Relaxed structures from a DFT study of these cases:
- a 2-atom In cluster on bare wurtzite ZnO(10-10)
- a single In adatom on bare wurtzite ZnO(10-10)
- a 3-atom In cluster on bare wurtzite ZnO(10-10)
- a 4-atom In cluster on bare wurtzite ZnO(10-10)

They can include metastable forms and reference structures, such as a clean host or a free molecule. Learned potentials proposed many of the starting structures, and made any amorphous part.

A slab (InO64Zn64), relaxed in r2SCAN+rVV10 with the first 64 atoms held:
129
Lattice="12.9027 0 0 0 10.3924 0 0 0 27.8" pbc="T T F"
O 1.607 1.972 2
O 4.833 1.972 2
O 8.059 1.972 2
O 11.284 1.972 2
O 1.607 7.168 2
O 4.833 7.168 2
O 8.059 7.168 2
O 11.284 7.168 2
Zn 1.607 0.163 2.344
Zn 4.833 0.163 2.344
Zn 8.059 0.163 2.344
Zn 11.284 0.163 2.344
Zn 1.607 5.359 2.344
Zn 4.833 5.359 2.344
Zn 8.059 5.359 2.344
Zn 11.284 5.359 2.344
Zn 3.22 2.578 2.815
Zn 6.446 2.578 2.815
Zn 9.671 2.578 2.815
Zn 12.897 2.578 2.815
Zn 3.22 7.774 2.815
Zn 6.446 7.774 2.815
Zn 9.671 7.774 2.815
Zn 12.897 7.774 2.815
O 3.22 4.541 2.964
O 6.446 4.541 2.964
O 9.671 4.541 2.964
O 12.897 4.541 2.964
O 3.22 9.737 2.964
O 6.446 9.737 2.964
O 9.671 9.737 2.964
O 12.897 9.737 2.964
O 3.22 1.941 4.765
O 6.446 1.941 4.765
O 9.671 1.941 4.765
O 12.897 1.941 4.765
O 3.22 7.137 4.765
O 6.446 7.137 4.765
O 9.671 7.137 4.765
O 12.897 7.137 4.765
Zn 3.22 5.179 4.878
Zn 6.446 5.179 4.878
Zn 9.671 5.179 4.878
Zn 12.897 5.179 4.878
Zn 3.22 10.376 4.878
Zn 6.446 10.376 4.878
Zn 9.671 10.376 4.878
Zn 12.897 10.376 4.878
Zn 1.607 2.556 5.675
Zn 4.833 2.556 5.675
Zn 8.059 2.556 5.675
Zn 11.284 2.556 5.675
Zn 1.607 7.752 5.675
Zn 4.833 7.752 5.675
Zn 8.059 7.752 5.675
Zn 11.284 7.752 5.675
O 1.607 4.53 5.758
O 4.833 4.53 5.758
O 8.059 4.53 5.758
O 11.284 4.53 5.758
O 1.607 9.726 5.758
O 4.833 9.726 5.758
O 8.059 9.726 5.758
O 11.284 9.726 5.758
O 1.607 1.949 7.58
O 4.829 1.926 7.574
O 8.064 1.926 7.574
O 11.286 1.949 7.58
Zn 1.625 5.155 7.629
Zn 4.838 5.154 7.635
Zn 8.053 5.155 7.635
Zn 11.267 5.156 7.629
O 1.628 7.132 7.566
O 4.836 7.134 7.571
O 8.056 7.135 7.571
O 11.264 7.132 7.566
Zn 4.833 10.344 7.65
Zn 1.646 10.375 7.599
Zn 11.246 10.375 7.599
Zn 8.06 10.344 7.65
Zn 6.446 2.578 8.447
Zn 12.897 2.63 8.425
Zn 12.897 7.748 8.391
Zn 3.234 7.791 8.439
Zn 9.658 7.79 8.44
Zn 3.229 2.588 8.457
Zn 9.663 2.59 8.456
Zn 6.446 7.779 8.451
O 12.897 9.719 8.459
O 3.225 4.548 8.573
O 6.446 4.54 8.567
O 9.666 4.549 8.573
O 12.897 4.578 8.558
O 6.446 9.741 8.592
O 3.199 9.755 8.618
O 9.693 9.755 8.618
Zn 12.898 0.04 10.226
O 12.897 7.206 10.346
O 6.445 1.948 10.379
O 3.193 1.954 10.399
O 9.702 1.954 10.398
O 12.899 1.977 10.384
O 6.447 7.147 10.379
O 3.23 7.183 10.379
O 9.662 7.184 10.38
Zn 3.201 0.004 10.539
Zn 9.693 0.003 10.538
Zn 3.236 5.206 10.496
Zn 6.447 5.176 10.502
Zn 9.654 5.206 10.497
Zn 12.896 5.228 10.476
Zn 6.445 10.381 10.531
Zn 1.609 2.848 10.979
Zn 4.832 2.772 10.99
Zn 8.061 2.768 10.989
Zn 11.286 2.846 10.978
Zn 1.621 7.961 10.96
Zn 4.856 7.979 11.004
Zn 8.037 7.983 11.005
Zn 11.27 7.961 10.964
O 4.83 4.584 11.334
O 8.062 4.58 11.334
O 11.289 4.65 11.331
O 1.601 4.651 11.331
O 1.476 9.798 11.414
O 4.807 9.79 11.365
O 8.085 9.794 11.365
O 11.418 9.799 11.415
In 12.899 10.211 13.129

A slab (InO64Zn64), relaxed in r2SCAN+rVV10 with the first 64 atoms held:
129
Lattice="12.9027 0 0 0 10.3924 0 0 0 27.8" pbc="T T F"
O 1.607 1.972 2
O 4.833 1.972 2
O 8.059 1.972 2
O 11.284 1.972 2
O 1.607 7.168 2
O 4.833 7.168 2
O 8.059 7.168 2
O 11.284 7.168 2
Zn 1.607 0.163 2.344
Zn 4.833 0.163 2.344
Zn 8.059 0.163 2.344
Zn 11.284 0.163 2.344
Zn 1.607 5.359 2.344
Zn 4.833 5.359 2.344
Zn 8.059 5.359 2.344
Zn 11.284 5.359 2.344
Zn 3.22 2.578 2.815
Zn 6.446 2.578 2.815
Zn 9.671 2.578 2.815
Zn 12.897 2.578 2.815
Zn 3.22 7.774 2.815
Zn 6.446 7.774 2.815
Zn 9.671 7.774 2.815
Zn 12.897 7.774 2.815
O 3.22 4.541 2.964
O 6.446 4.541 2.964
O 9.671 4.541 2.964
O 12.897 4.541 2.964
O 3.22 9.737 2.964
O 6.446 9.737 2.964
O 9.671 9.737 2.964
O 12.897 9.737 2.964
O 3.22 1.941 4.765
O 6.446 1.941 4.765
O 9.671 1.941 4.765
O 12.897 1.941 4.765
O 3.22 7.137 4.765
O 6.446 7.137 4.765
O 9.671 7.137 4.765
O 12.897 7.137 4.765
Zn 3.22 5.179 4.878
Zn 6.446 5.179 4.878
Zn 9.671 5.179 4.878
Zn 12.897 5.179 4.878
Zn 3.22 10.376 4.878
Zn 6.446 10.376 4.878
Zn 9.671 10.376 4.878
Zn 12.897 10.376 4.878
Zn 1.607 2.556 5.675
Zn 4.833 2.556 5.675
Zn 8.059 2.556 5.675
Zn 11.284 2.556 5.675
Zn 1.607 7.752 5.675
Zn 4.833 7.752 5.675
Zn 8.059 7.752 5.675
Zn 11.284 7.752 5.675
O 1.607 4.53 5.758
O 4.833 4.53 5.758
O 8.059 4.53 5.758
O 11.284 4.53 5.758
O 1.607 9.726 5.758
O 4.833 9.726 5.758
O 8.059 9.726 5.758
O 11.284 9.726 5.758
O 1.604 1.94 7.57
O 4.81 1.936 7.564
O 8.08 1.937 7.565
O 11.288 1.94 7.57
Zn 11.284 5.149 7.65
Zn 4.792 5.182 7.598
Zn 8.098 5.182 7.598
O 1.612 7.123 7.573
O 4.834 7.149 7.581
O 8.057 7.149 7.581
O 11.28 7.124 7.573
Zn 1.601 10.352 7.636
Zn 4.814 10.352 7.629
Zn 8.077 10.353 7.629
Zn 11.291 10.352 7.635
Zn 1.608 5.148 7.651
Zn 3.206 2.597 8.44
Zn 6.444 2.551 8.388
Zn 9.686 2.598 8.438
Zn 6.445 7.835 8.425
Zn 12.897 7.777 8.447
Zn 12.897 2.586 8.45
O 6.445 4.523 8.451
Zn 3.211 7.789 8.457
Zn 9.681 7.79 8.455
O 12.897 4.548 8.594
O 3.242 4.561 8.62
O 9.65 4.562 8.618
O 3.214 9.748 8.576
O 9.677 9.748 8.574
O 12.897 9.738 8.568
O 6.445 9.781 8.56
Zn 6.441 5.245 10.211
O 6.443 2.023 10.344
O 3.212 1.996 10.379
O 9.681 1.997 10.377
O 12.896 1.958 10.379
O 3.246 7.159 10.397
O 6.446 7.181 10.383
O 9.644 7.159 10.395
O 12.896 7.152 10.378
Zn 3.204 0.019 10.502
Zn 6.444 0.046 10.482
Zn 9.689 0.021 10.5
Zn 3.24 5.209 10.543
Zn 9.65 5.21 10.539
Zn 12.894 5.194 10.538
Zn 12.897 10.38 10.506
Zn 1.584 2.793 11.003
Zn 4.816 2.787 10.956
Zn 8.073 2.781 10.95
Zn 11.307 2.795 11.004
Zn 1.608 7.976 10.989
Zn 4.832 8.049 10.977
Zn 11.282 7.976 10.989
Zn 8.06 8.054 10.973
O 1.61 9.787 11.338
O 11.281 9.787 11.338
O 4.838 9.852 11.333
O 8.053 9.856 11.33
O 1.633 4.604 11.369
O 4.966 4.622 11.409
O 7.925 4.619 11.404
O 11.255 4.605 11.372
In 6.46 5.096 13.107

A slab (InO64Zn64), relaxed in r2SCAN+rVV10 with the first 64 atoms held:
129
Lattice="12.9027 0 0 0 10.3924 0 0 0 27.8" pbc="T T F"
O 1.607 1.972 2
O 4.833 1.972 2
O 8.059 1.972 2
O 11.284 1.972 2
O 1.607 7.168 2
O 4.833 7.168 2
O 8.059 7.168 2
O 11.284 7.168 2
Zn 1.607 0.163 2.344
Zn 4.833 0.163 2.344
Zn 8.059 0.163 2.344
Zn 11.284 0.163 2.344
Zn 1.607 5.359 2.344
Zn 4.833 5.359 2.344
Zn 8.059 5.359 2.344
Zn 11.284 5.359 2.344
Zn 3.22 2.578 2.815
Zn 6.446 2.578 2.815
Zn 9.671 2.578 2.815
Zn 12.897 2.578 2.815
Zn 3.22 7.774 2.815
Zn 6.446 7.774 2.815
Zn 9.671 7.774 2.815
Zn 12.897 7.774 2.815
O 3.22 4.541 2.964
O 6.446 4.541 2.964
O 9.671 4.541 2.964
O 12.897 4.541 2.964
O 3.22 9.737 2.964
O 6.446 9.737 2.964
O 9.671 9.737 2.964
O 12.897 9.737 2.964
O 3.22 1.941 4.765
O 6.446 1.941 4.765
O 9.671 1.941 4.765
O 12.897 1.941 4.765
O 3.22 7.137 4.765
O 6.446 7.137 4.765
O 9.671 7.137 4.765
O 12.897 7.137 4.765
Zn 3.22 5.179 4.878
Zn 6.446 5.179 4.878
Zn 9.671 5.179 4.878
Zn 12.897 5.179 4.878
Zn 3.22 10.376 4.878
Zn 6.446 10.376 4.878
Zn 9.671 10.376 4.878
Zn 12.897 10.376 4.878
Zn 1.607 2.556 5.675
Zn 4.833 2.556 5.675
Zn 8.059 2.556 5.675
Zn 11.284 2.556 5.675
Zn 1.607 7.752 5.675
Zn 4.833 7.752 5.675
Zn 8.059 7.752 5.675
Zn 11.284 7.752 5.675
O 1.607 4.53 5.758
O 4.833 4.53 5.758
O 8.059 4.53 5.758
O 11.284 4.53 5.758
O 1.607 9.726 5.758
O 4.833 9.726 5.758
O 8.059 9.726 5.758
O 11.284 9.726 5.758
O 1.585 1.937 7.565
O 4.855 1.937 7.565
O 8.062 1.94 7.57
O 11.281 1.94 7.57
Zn 1.567 5.182 7.598
Zn 4.873 5.182 7.598
O 1.609 7.149 7.581
O 4.831 7.149 7.581
O 8.054 7.123 7.573
O 11.289 7.123 7.573
Zn 1.589 10.353 7.629
Zn 4.851 10.353 7.629
Zn 8.064 10.352 7.636
Zn 11.278 10.352 7.636
Zn 8.058 5.149 7.65
Zn 11.285 5.149 7.65
Zn 3.22 2.552 8.389
Zn 6.46 2.598 8.439
Zn 12.882 2.598 8.439
Zn 3.22 7.835 8.424
Zn 9.671 7.777 8.446
Zn 9.671 2.586 8.45
O 3.22 4.524 8.453
Zn 6.455 7.79 8.455
Zn 12.887 7.79 8.455
O 9.671 4.547 8.593
O 0.016 4.561 8.619
O 6.424 4.561 8.619
O 6.451 9.748 8.575
O 9.671 9.738 8.567
O 12.891 9.748 8.575
O 3.22 9.782 8.56
Zn 3.22 5.247 10.214
O 3.22 2.023 10.345
O 6.455 1.997 10.378
O 9.671 1.958 10.378
O 12.887 1.997 10.378
O 0.022 7.159 10.396
O 3.22 7.183 10.382
O 6.418 7.159 10.396
O 9.671 7.153 10.377
Zn 3.22 0.047 10.482
Zn 6.462 0.021 10.502
Zn 12.881 0.021 10.502
Zn 0.015 5.21 10.541
Zn 6.425 5.21 10.541
Zn 9.672 5.195 10.536
Zn 9.671 10.379 10.505
Zn 1.591 2.785 10.953
Zn 4.849 2.785 10.953
Zn 8.082 2.795 11.003
Zn 11.261 2.795 11.003
Zn 8.057 7.975 10.989
Zn 11.286 7.976 10.989
Zn 1.606 8.053 10.974
Zn 4.834 8.053 10.974
O 8.055 9.786 11.337
O 11.287 9.787 11.337
O 1.613 9.856 11.334
O 4.827 9.855 11.334
O 1.741 4.62 11.408
O 4.699 4.621 11.407
O 8.032 4.605 11.368
O 11.311 4.605 11.369
In 3.221 5.079 13.114

A slab (InO64Zn64), relaxed in PBEsol with the first 64 atoms held:
129
Lattice="12.9027 0 0 0 10.3924 0 0 0 27.8" pbc="T T F"
O 1.607 1.972 2
O 4.833 1.972 2
O 8.059 1.972 2
O 11.284 1.972 2
O 1.607 7.168 2
O 4.833 7.168 2
O 8.059 7.168 2
O 11.284 7.168 2
Zn 1.607 0.163 2.344
Zn 4.833 0.163 2.344
Zn 8.059 0.163 2.344
Zn 11.284 0.163 2.344
Zn 1.607 5.359 2.344
Zn 4.833 5.359 2.344
Zn 8.059 5.359 2.344
Zn 11.284 5.359 2.344
Zn 3.22 2.578 2.815
Zn 6.446 2.578 2.815
Zn 9.671 2.578 2.815
Zn 12.897 2.578 2.815
Zn 3.22 7.774 2.815
Zn 6.446 7.774 2.815
Zn 9.671 7.774 2.815
Zn 12.897 7.774 2.815
O 3.22 4.541 2.964
O 6.446 4.541 2.964
O 9.671 4.541 2.964
O 12.897 4.541 2.964
O 3.22 9.737 2.964
O 6.446 9.737 2.964
O 9.671 9.737 2.964
O 12.897 9.737 2.964
O 3.22 1.941 4.765
O 6.446 1.941 4.765
O 9.671 1.941 4.765
O 12.897 1.941 4.765
O 3.22 7.137 4.765
O 6.446 7.137 4.765
O 9.671 7.137 4.765
O 12.897 7.137 4.765
Zn 3.22 5.179 4.878
Zn 6.446 5.179 4.878
Zn 9.671 5.179 4.878
Zn 12.897 5.179 4.878
Zn 3.22 10.376 4.878
Zn 6.446 10.376 4.878
Zn 9.671 10.376 4.878
Zn 12.897 10.376 4.878
Zn 1.607 2.556 5.675
Zn 4.833 2.556 5.675
Zn 8.059 2.556 5.675
Zn 11.284 2.556 5.675
Zn 1.607 7.752 5.675
Zn 4.833 7.752 5.675
Zn 8.059 7.752 5.675
Zn 11.284 7.752 5.675
O 1.607 4.53 5.758
O 4.833 4.53 5.758
O 8.059 4.53 5.758
O 11.284 4.53 5.758
O 1.607 9.726 5.758
O 4.833 9.726 5.758
O 8.059 9.726 5.758
O 11.284 9.726 5.758
O 1.587 1.936 7.569
O 4.853 1.936 7.569
O 8.062 1.938 7.574
O 11.281 1.938 7.574
Zn 1.568 5.179 7.604
Zn 4.872 5.179 7.604
O 1.608 7.147 7.584
O 4.832 7.147 7.584
O 8.055 7.123 7.577
O 11.288 7.123 7.577
Zn 8.064 10.35 7.64
Zn 11.278 10.35 7.64
Zn 1.589 10.35 7.634
Zn 4.851 10.35 7.634
Zn 8.059 5.147 7.654
Zn 11.284 5.147 7.654
Zn 3.22 2.551 8.4
Zn 6.46 2.596 8.447
Zn 12.883 2.596 8.447
Zn 3.22 7.831 8.432
Zn 9.671 2.585 8.457
O 3.22 4.525 8.47
Zn 6.455 7.789 8.462
Zn 9.671 7.777 8.455
Zn 12.887 7.789 8.462
O 9.671 4.548 8.605
O 0.014 4.56 8.628
O 6.426 4.56 8.628
O 6.451 9.749 8.587
O 9.671 9.739 8.58
O 12.892 9.749 8.587
O 3.22 9.78 8.572
Zn 3.22 5.239 10.24
O 3.22 2.013 10.36
O 6.455 1.989 10.392
O 9.671 1.952 10.391
O 12.887 1.989 10.392
O 9.671 7.148 10.391
O 0.017 7.154 10.408
O 3.22 7.176 10.397
O 6.422 7.154 10.408
Zn 3.22 0.037 10.501
Zn 6.46 0.014 10.52
Zn 12.882 0.014 10.52
Zn 9.671 10.376 10.524
Zn 0.008 5.205 10.555
Zn 6.432 5.205 10.555
Zn 9.671 5.191 10.553
Zn 1.591 2.794 10.947
Zn 4.849 2.794 10.947
Zn 8.082 2.806 10.994
Zn 11.26 2.806 10.994
Zn 8.058 7.989 10.981
Zn 11.285 7.989 10.981
Zn 1.604 8.057 10.965
Zn 4.836 8.057 10.965
O 1.73 4.62 11.429
O 4.71 4.62 11.429
O 8.035 4.607 11.399
O 11.308 4.607 11.399
O 8.055 9.792 11.366
O 11.287 9.792 11.367
O 1.613 9.851 11.361
O 4.827 9.851 11.361
In 3.22 5.073 13.143

A slab (InO64Zn64), relaxed in rev-vdW-DF2 with the first 64 atoms held:
129
Lattice="12.9027 0 0 0 10.3924 0 0 0 27.8" pbc="T T F"
O 1.607 1.972 2
O 4.833 1.972 2
O 8.059 1.972 2
O 11.284 1.972 2
O 1.607 7.168 2
O 4.833 7.168 2
O 8.059 7.168 2
O 11.284 7.168 2
Zn 1.607 0.163 2.344
Zn 4.833 0.163 2.344
Zn 8.059 0.163 2.344
Zn 11.284 0.163 2.344
Zn 1.607 5.359 2.344
Zn 4.833 5.359 2.344
Zn 8.059 5.359 2.344
Zn 11.284 5.359 2.344
Zn 3.22 2.578 2.815
Zn 6.446 2.578 2.815
Zn 9.671 2.578 2.815
Zn 12.897 2.578 2.815
Zn 3.22 7.774 2.815
Zn 6.446 7.774 2.815
Zn 9.671 7.774 2.815
Zn 12.897 7.774 2.815
O 3.22 4.541 2.964
O 6.446 4.541 2.964
O 9.671 4.541 2.964
O 12.897 4.541 2.964
O 3.22 9.737 2.964
O 6.446 9.737 2.964
O 9.671 9.737 2.964
O 12.897 9.737 2.964
O 3.22 1.941 4.765
O 6.446 1.941 4.765
O 9.671 1.941 4.765
O 12.897 1.941 4.765
O 3.22 7.137 4.765
O 6.446 7.137 4.765
O 9.671 7.137 4.765
O 12.897 7.137 4.765
Zn 3.22 5.179 4.878
Zn 6.446 5.179 4.878
Zn 9.671 5.179 4.878
Zn 12.897 5.179 4.878
Zn 3.22 10.376 4.878
Zn 6.446 10.376 4.878
Zn 9.671 10.376 4.878
Zn 12.897 10.376 4.878
Zn 1.607 2.556 5.675
Zn 4.833 2.556 5.675
Zn 8.059 2.556 5.675
Zn 11.284 2.556 5.675
Zn 1.607 7.752 5.675
Zn 4.833 7.752 5.675
Zn 8.059 7.752 5.675
Zn 11.284 7.752 5.675
O 1.607 4.53 5.758
O 4.833 4.53 5.758
O 8.059 4.53 5.758
O 11.284 4.53 5.758
O 1.607 9.726 5.758
O 4.833 9.726 5.758
O 8.059 9.726 5.758
O 11.284 9.726 5.758
O 1.586 1.936 7.588
O 4.854 1.936 7.588
O 8.062 1.94 7.595
O 11.28 1.94 7.595
Zn 1.569 5.167 7.631
Zn 4.872 5.167 7.631
O 1.607 7.146 7.604
O 4.833 7.146 7.604
O 8.055 7.124 7.598
O 11.287 7.123 7.598
Zn 8.06 5.137 7.681
Zn 11.283 5.137 7.681
Zn 1.589 10.339 7.659
Zn 4.851 10.339 7.659
Zn 8.064 10.34 7.666
Zn 11.278 10.34 7.666
Zn 3.22 2.535 8.458
Zn 6.46 2.581 8.507
Zn 9.671 2.569 8.52
Zn 12.883 2.581 8.507
O 3.22 4.522 8.529
Zn 3.22 7.811 8.493
Zn 6.456 7.772 8.523
Zn 9.671 7.761 8.517
Zn 12.887 7.771 8.523
O 6.451 9.745 8.643
O 9.671 9.737 8.637
O 12.892 9.745 8.643
O 3.22 9.774 8.627
O 9.671 4.545 8.663
O 0.014 4.558 8.685
O 6.426 4.558 8.685
Zn 3.22 5.207 10.326
O 3.22 2 10.428
O 9.671 1.943 10.467
O 6.457 1.978 10.463
O 12.885 1.978 10.463
O 0.017 7.142 10.482
O 6.423 7.142 10.482
O 9.671 7.137 10.466
O 3.22 7.16 10.471
Zn 3.22 0.014 10.574
Zn 0.01 5.182 10.636
Zn 6.43 5.182 10.636
Zn 9.671 5.168 10.632
Zn 6.462 10.384 10.595
Zn 9.671 10.354 10.601
Zn 12.881 10.383 10.595
Zn 1.591 2.751 11.097
Zn 4.848 2.751 11.097
Zn 1.605 8.023 11.115
Zn 4.835 8.023 11.115
Zn 8.058 7.952 11.139
Zn 11.284 7.952 11.139
Zn 8.081 2.766 11.154
Zn 11.261 2.766 11.154
O 1.734 4.6 11.548
O 4.706 4.6 11.548
O 8.033 4.591 11.515
O 11.309 4.591 11.515
O 1.613 9.839 11.476
O 4.827 9.839 11.476
O 8.055 9.777 11.483
O 11.287 9.777 11.483
In 3.22 5.065 13.302

A slab (In2O64Zn64), relaxed in r2SCAN+rVV10 with the first 64 atoms held:
130
Lattice="12.9027 0 0 0 10.3924 0 0 0 27.8" pbc="T T F"
O 1.607 1.972 2
O 4.833 1.972 2
O 8.059 1.972 2
O 11.284 1.972 2
O 1.607 7.168 2
O 4.833 7.168 2
O 8.059 7.168 2
O 11.284 7.168 2
Zn 1.607 0.163 2.344
Zn 4.833 0.163 2.344
Zn 8.059 0.163 2.344
Zn 11.284 0.163 2.344
Zn 1.607 5.359 2.344
Zn 4.833 5.359 2.344
Zn 8.059 5.359 2.344
Zn 11.284 5.359 2.344
Zn 3.22 2.578 2.815
Zn 6.446 2.578 2.815
Zn 9.671 2.578 2.815
Zn 12.897 2.578 2.815
Zn 3.22 7.774 2.815
Zn 6.446 7.774 2.815
Zn 9.671 7.774 2.815
Zn 12.897 7.774 2.815
O 3.22 4.541 2.964
O 6.446 4.541 2.964
O 9.671 4.541 2.964
O 12.897 4.541 2.964
O 3.22 9.737 2.964
O 6.446 9.737 2.964
O 9.671 9.737 2.964
O 12.897 9.737 2.964
O 3.22 1.941 4.765
O 6.446 1.941 4.765
O 9.671 1.941 4.765
O 12.897 1.941 4.765
O 3.22 7.137 4.765
O 6.446 7.137 4.765
O 9.671 7.137 4.765
O 12.897 7.137 4.765
Zn 3.22 5.179 4.878
Zn 6.446 5.179 4.878
Zn 9.671 5.179 4.878
Zn 12.897 5.179 4.878
Zn 3.22 10.376 4.878
Zn 6.446 10.376 4.878
Zn 9.671 10.376 4.878
Zn 12.897 10.376 4.878
Zn 1.607 2.556 5.675
Zn 4.833 2.556 5.675
Zn 8.059 2.556 5.675
Zn 11.284 2.556 5.675
Zn 1.607 7.752 5.675
Zn 4.833 7.752 5.675
Zn 8.059 7.752 5.675
Zn 11.284 7.752 5.675
O 1.607 4.53 5.758
O 4.833 4.53 5.758
O 8.059 4.53 5.758
O 11.284 4.53 5.758
O 1.607 9.726 5.758
O 4.833 9.726 5.758
O 8.059 9.726 5.758
O 11.284 9.726 5.758
O 1.627 1.922 7.544
O 4.823 1.943 7.568
O 8.055 1.941 7.565
O 11.287 1.94 7.558
Zn 1.62 5.175 7.619
Zn 8.066 5.163 7.647
Zn 11.264 5.172 7.615
O 1.584 7.141 7.573
O 4.833 7.122 7.566
O 8.079 7.133 7.568
O 11.281 7.132 7.555
Zn 1.618 10.339 7.639
Zn 4.831 10.357 7.639
Zn 8.049 10.352 7.637
Zn 11.281 10.354 7.635
Zn 4.835 5.147 7.651
Zn 0.023 2.549 8.432
Zn 6.438 2.584 8.444
Zn 9.674 2.574 8.438
Zn 3.213 7.763 8.447
Zn 6.456 7.771 8.442
Zn 3.202 2.581 8.471
O 12.89 4.521 8.499
Zn 9.698 7.793 8.487
Zn 12.86 7.787 8.49
O 12.898 9.744 8.534
O 9.664 9.755 8.54
O 3.207 4.546 8.574
O 6.455 4.544 8.575
O 9.687 4.538 8.584
O 3.228 9.722 8.552
O 6.441 9.733 8.552
O 0.027 1.951 10.324
Zn 0.039 5.18 10.323
O 6.444 1.948 10.364
O 3.219 1.951 10.365
O 9.68 1.958 10.364
O 3.198 7.115 10.37
O 6.455 7.136 10.364
O 12.856 7.131 10.382
O 9.702 7.159 10.37
Zn 3.199 5.145 10.509
Zn 6.458 5.176 10.53
Zn 9.674 5.215 10.482
Zn 3.235 10.367 10.49
Zn 6.441 10.366 10.498
Zn 9.677 10.354 10.481
Zn 12.877 10.351 10.472
Zn 1.574 7.971 10.942
Zn 11.314 2.698 10.966
Zn 4.829 2.761 10.989
Zn 8.055 2.761 10.972
Zn 4.823 7.937 10.962
Zn 8.079 7.963 10.972
Zn 1.633 2.49 11.308
O 1.549 4.534 11.349
O 4.824 4.575 11.341
O 8.095 4.57 11.348
O 4.835 9.746 11.318
O 1.608 9.78 11.294
O 8.058 9.777 11.314
O 11.279 9.766 11.291
O 11.339 4.554 11.391
Zn 11.244 7.902 11.432
In 11.772 5.951 13.138
In 0.852 3.826 13.411

A slab (In2O64Zn64, net moment 0.6 μB), relaxed in r2SCAN+rVV10 with the first 64 atoms held:
130
Lattice="12.9027 0 0 0 10.3924 0 0 0 27.8" pbc="T T F"
O 1.607 1.972 2
O 4.833 1.972 2
O 8.059 1.972 2
O 11.284 1.972 2
O 1.607 7.168 2
O 4.833 7.168 2
O 8.059 7.168 2
O 11.284 7.168 2
Zn 1.607 0.163 2.344
Zn 4.833 0.163 2.344
Zn 8.059 0.163 2.344
Zn 11.284 0.163 2.344
Zn 1.607 5.359 2.344
Zn 4.833 5.359 2.344
Zn 8.059 5.359 2.344
Zn 11.284 5.359 2.344
Zn 3.22 2.578 2.815
Zn 6.446 2.578 2.815
Zn 9.671 2.578 2.815
Zn 12.897 2.578 2.815
Zn 3.22 7.774 2.815
Zn 6.446 7.774 2.815
Zn 9.671 7.774 2.815
Zn 12.897 7.774 2.815
O 3.22 4.541 2.964
O 6.446 4.541 2.964
O 9.671 4.541 2.964
O 12.897 4.541 2.964
O 3.22 9.737 2.964
O 6.446 9.737 2.964
O 9.671 9.737 2.964
O 12.897 9.737 2.964
O 3.22 1.941 4.765
O 6.446 1.941 4.765
O 9.671 1.941 4.765
O 12.897 1.941 4.765
O 3.22 7.137 4.765
O 6.446 7.137 4.765
O 9.671 7.137 4.765
O 12.897 7.137 4.765
Zn 3.22 5.179 4.878
Zn 6.446 5.179 4.878
Zn 9.671 5.179 4.878
Zn 12.897 5.179 4.878
Zn 3.22 10.376 4.878
Zn 6.446 10.376 4.878
Zn 9.671 10.376 4.878
Zn 12.897 10.376 4.878
Zn 1.607 2.556 5.675
Zn 4.833 2.556 5.675
Zn 8.059 2.556 5.675
Zn 11.284 2.556 5.675
Zn 1.607 7.752 5.675
Zn 4.833 7.752 5.675
Zn 8.059 7.752 5.675
Zn 11.284 7.752 5.675
O 1.607 4.53 5.758
O 4.833 4.53 5.758
O 8.059 4.53 5.758
O 11.284 4.53 5.758
O 1.607 9.726 5.758
O 4.833 9.726 5.758
O 8.059 9.726 5.758
O 11.284 9.726 5.758
O 4.825 1.929 7.576
O 8.066 1.929 7.576
O 1.608 1.952 7.577
O 11.284 1.952 7.577
Zn 1.628 5.158 7.63
Zn 4.838 5.156 7.637
Zn 8.054 5.157 7.637
Zn 11.264 5.158 7.63
O 1.631 7.133 7.563
O 4.834 7.137 7.572
O 8.058 7.137 7.572
O 11.261 7.133 7.563
Zn 4.833 10.347 7.65
Zn 8.059 10.347 7.65
Zn 1.651 10.378 7.596
Zn 11.242 10.378 7.596
Zn 6.446 2.58 8.447
Zn 12.897 2.647 8.417
Zn 12.897 7.737 8.394
Zn 3.231 7.791 8.447
Zn 6.446 7.782 8.449
Zn 9.661 7.791 8.448
O 12.898 9.709 8.433
Zn 3.224 2.593 8.465
Zn 9.668 2.593 8.464
O 6.446 4.542 8.566
O 3.227 4.552 8.576
O 9.665 4.552 8.576
O 12.897 4.592 8.555
O 6.446 9.744 8.593
O 3.2 9.756 8.618
O 9.691 9.756 8.617
Zn 12.898 0.061 10.178
O 12.897 1.988 10.348
O 12.897 7.202 10.342
O 3.188 1.961 10.404
O 6.446 1.954 10.379
O 9.703 1.961 10.403
O 3.223 7.188 10.387
O 6.446 7.154 10.378
O 9.668 7.187 10.387
Zn 3.205 0.012 10.535
Zn 9.687 0.012 10.534
Zn 3.23 5.206 10.505
Zn 6.446 5.182 10.505
Zn 9.662 5.206 10.505
Zn 12.897 5.221 10.486
Zn 6.447 10.387 10.537
Zn 1.595 2.827 11.026
Zn 4.828 2.777 10.989
Zn 8.062 2.777 10.988
Zn 11.296 2.826 11.023
Zn 1.612 7.954 10.985
Zn 4.852 7.984 11.002
Zn 8.039 7.983 11.003
Zn 11.278 7.954 10.987
O 1.602 4.641 11.337
O 4.831 4.588 11.337
O 8.061 4.588 11.337
O 11.29 4.64 11.337
O 1.469 9.812 11.385
O 4.807 9.795 11.369
O 8.086 9.795 11.371
O 11.423 9.812 11.383
In 12.897 10.18 13.033
In 12.838 10.147 15.973
